Computed values

Within r2SCAN+rVV10, the reaction Hf(NMe2)4 → Hf(NMe2)3* + NMe2* (dissociative adsorption) on bare InP(110) (1.47 nm² cell) (remark: the saddle may be that of another motion) is found to have a d(Hf–P) at the TS (bond formed) of 2.57 angstrom, a d(N–In) at the TS (bond formed) of 2.12 angstrom, a d(Hf–N) at the TS (bond cleaved) of 3.78 angstrom and a lower bound on the imaginary frequency of the transition state of 29 1/cm.